Simulation summary

Ag₃Cu₂Au₃ in P4̄m2, +1.5% biaxial strain in the (001) plane / PBE / energy relative to the unstrained cell 1.854 meV/atom / mean in-plane stress, positive in tension 1.199 GPa
Mg2CdZnO4 in P4/mmm, +2% uniaxial strain along [110] / PET-OMat-S (machine-learned potential) / energy relative to the unstrained cell 2.543 meV/atom / uniaxial stress, positive in tension 3.702 GPa
L10 NiFe in P4/mmm, -2.4% biaxial strain in the (001) plane / MACE-MPA-0 (machine-learned potential) / energy relative to the unstrained cell 12.58 meV/atom / mean in-plane stress, positive in tension -7.687 GPa
rhombohedral GeSe, +2% biaxial strain in the (0001) plane / PET-MAD-S 1.6 (machine-learned potential) (remark: doubtful: it relaxed to a cell whose proportions differ from the given one's by over 8%) / energy relative to the unstrained cell 4.089 meV/atom / mean in-plane stress, positive in tension 1.328 GPa
HgO in P3221, -0.75% biaxial strain in the (0001) plane / LDA / energy relative to the unstrained cell 0.336 meV/atom / mean in-plane stress, positive in tension -0.471 GPa
MoHfN₂ in P6̄m2, -0.8% biaxial strain in the (10-10) plane / MACE-MPA-0 (machine-learned potential) / energy relative to the unstrained cell 2.452 meV/atom / mean in-plane stress, positive in tension -4.497 GPa
2H-AlP, +2% uniaxial strain along [11-20] / GFN1-xTB (tight binding) / energy relative to the unstrained cell 2.586 meV/atom / uniaxial stress, positive in tension 1.877 GPa
Ni₃CoSi₈ in Pmmm, +2% biaxial strain in the (001) plane, other dimensions held / PET-OMAD-S (machine-learned potential) / energy relative to the unstrained cell 11.20 meV/atom / mean in-plane stress, positive in tension 6.629 GPa
Al₂GaPAs₂ in P3m1, +2.25% biaxial strain in the (0001) plane / GFN1-xTB (tight binding) / energy relative to the unstrained cell 9.077 meV/atom / mean in-plane stress, positive in tension 2.758 GPa
GeScSbSe₂Te₂ in I4̄m2, +2.4% uniaxial strain along [001], other dimensions held / r2SCAN / energy relative to the unstrained cell 5.760 meV/atom / uniaxial stress, positive in tension 2.666 GPa
Co3S4 in Fd-3m, +0.75% biaxial strain in the (110) plane / PET-MAD-S 1.6 (machine-learned potential) / energy relative to the unstrained cell 1.089 meV/atom / mean in-plane stress, positive in tension 1.532 GPa
ordered Hf₀.₇₅Ti₀.₂₅N in Pm3̄m, +0.5% uniaxial strain along [111] / SevenNet-l3i5 (machine-learned potential) / energy relative to the unstrained cell 0.232 meV/atom / uniaxial stress, positive in tension 1.315 GPa
TiSiC2 in P63mc, -1.5% biaxial strain in the (0001) plane / PBE / energy relative to the unstrained cell 6.035 meV/atom / mean in-plane stress, positive in tension -5.421 GPa
Co₆TiMgC₂ in P4/mmm, +2% uniaxial strain along [100] / r2SCAN / energy relative to the unstrained cell 4.499 meV/atom / uniaxial stress, positive in tension 6.819 GPa
ZrTi₂HfO₈ in Pmm2, +1.8% shear strain between [010] and [001] / SevenNet-0 (machine-learned potential) / energy relative to the unstrained cell 0.367 meV/atom / shear stress 0.539 GPa
Pb2TiSnO6 in Amm2, +2.4% shear strain between [010] and [001] / SevenNet-0 (machine-learned potential) / energy relative to the unstrained cell 1.269 meV/atom / shear stress 1.230 GPa
VTi₂WSi₄ in Pmm2, -0.75% biaxial strain in the (001) plane / SevenNet-l3i5 (machine-learned potential) (remark: doubtful: it relaxed to a cell whose proportions differ from the given one's by over 8%) / energy relative to the unstrained cell 1.464 meV/atom / mean in-plane stress, positive in tension -2.178 GPa
WMoSe4 in Pmma, +1% biaxial strain in the (100) plane / GFN1-xTB (tight binding) / energy relative to the unstrained cell 2.133 meV/atom / mean in-plane stress, positive in tension 1.739 GPa
Y2Zr2O7 in Fd-3m, -2.4% biaxial strain in the (001) plane, other dimensions held / PET-OMat-S+D3(BJ) (machine-learned potential) / energy relative to the unstrained cell 19.86 meV/atom / mean in-plane stress, positive in tension -10.75 GPa
Cd5HgS6 in Cm, +0.5% biaxial strain in the (001) plane / PBEsol / energy relative to the unstrained cell 0.286 meV/atom / mean in-plane stress, positive in tension 0.499 GPa
AuCu2Sn in Amm2, -0.5% biaxial strain in the (001) plane / PET-OMat-S (machine-learned potential) / energy relative to the unstrained cell 0.179 meV/atom / mean in-plane stress, positive in tension -0.348 GPa
TiZrSrBaO₆ in F4̄3m, +1% biaxial strain in the (001) plane / PBE / energy relative to the unstrained cell 2.748 meV/atom / mean in-plane stress, positive in tension 3.159 GPa
BiSbSe2Te in C2/m, -2% uniaxial strain along [001] / PET-OMAD-S+D3(BJ) (machine-learned potential) / energy relative to the unstrained cell 1.417 meV/atom / uniaxial stress, positive in tension -0.819 GPa
WTaGe₂Si₂ in C2/m, +1% biaxial strain in the (010) plane / PBEsol / energy relative to the unstrained cell 3.037 meV/atom / mean in-plane stress, positive in tension 3.481 GPa
NbLaBa₂O₆ in C2/m, -1% biaxial strain in the (100) plane / PET-OMAD-S+D3(BJ) (machine-learned potential) / energy relative to the unstrained cell 2.367 meV/atom / mean in-plane stress, positive in tension -2.439 GPa
CdZn4Se5 in I-4m2, -0.8% uniaxial strain along [110] / PBE / energy relative to the unstrained cell 0.240 meV/atom / uniaxial stress, positive in tension -0.324 GPa
HfGeTi2O8 in Pmm2, +1.5% shear strain between [010] and [001] / PET-OMAD-S+D3(BJ) (machine-learned potential) (remark: doubtful: it relaxed to a cell whose proportions differ from the given one's by over 8%) / energy relative to the unstrained cell -11.76 meV/atom / shear stress 2.807 GPa
beta-Si₃N₄, +1.5% biaxial strain in the (0001) plane / PBE / energy relative to the unstrained cell 8.032 meV/atom / mean in-plane stress, positive in tension 7.924 GPa
ordered Sc₀.₅In₀.₅N in R3̄m, -4.5% uniaxial strain along [0001] / r2SCAN / energy relative to the unstrained cell 26.02 meV/atom / uniaxial stress, positive in tension -15.13 GPa
Zr₂Hf₂C₃N in R3m, -0.75% uniaxial strain along [0001] / MACE-MPA-0 (machine-learned potential) / energy relative to the unstrained cell 0.995 meV/atom / uniaxial stress, positive in tension -3.355 GPa
ordered Hf₀.₂₅Zr₀.₇₅O₂ in Pmm2, +1.6% biaxial strain in the (100) plane, other dimensions held / PET-MAD-S 1.6+D3(BJ) (machine-learned potential) / energy relative to the unstrained cell 7.128 meV/atom / mean in-plane stress, positive in tension 6.050 GPa
high-temperature clinoenstatite (MgSiO3) in C2/c, +1.5% biaxial strain in the (001) plane / r2SCAN / energy relative to the unstrained cell 2.807 meV/atom / mean in-plane stress, positive in tension 3.054 GPa